At the r²SCAN+rVV10 level, an O atom (in C4H13HfN2O; bonded to H and Hf, and to Hf of the surface) of the adsorbed product of the step O-Hf(NMe2)3* + H2O → O-Hf(NMe2)2(OH)* + HNMe2 (earlier: Hf(NMe2)4 binds at O-H and loses NMe2 as HNMe2) on OH-terminated m-HfO2(001) (7.6 bridging OH nm⁻²) (adsorbed at an areal density of 0.95/nm²) (remark: the product may have lower forms) shows a d(O–H) of 0.96 Å, a d(O–Hf) of 2.09 Å, an adsorbate–surface O–Hf bond length of 2.21 Å and a height above the topmost non-hydrogen atom of the adsorbate-free surface of 0.9 Å.